DFT results

InGaZnO₄ (amorphous, low density, 4.75 g/cm³), O atom (bonded to 2 In and 2 Zn; 2.98 Å from the defect) at an O vacancy (charge 0; the missing O was bonded to 2 In, 1 Ga and 1 Zn; nearest metals Ga at 2.0 Å, Zn at 2.5 Å, In at 2.6 Å, In at 2.9 Å and Zn at 3.3 Å); r2SCAN (remark: such values missed their lab check; a learned potential made the glass; the sign means little, as η is near 1); ¹⁷O C_Q: -2.55 MHz; quadrupolar asymmetry: 0.94